Computed values

formula & space group & functional & result \\
\hline
Ba2La2O5 & P21/c & PBEsol0 & theoretical E$_{g}$ (direct) 5.964 eV; median of the optical transition energies 10.36 eV \\
Co$_{6}$NiGe & P$\bar{6}$m2, hexagonal & PBEsol+SOC & theoretical energy band gap 0.0 eV \\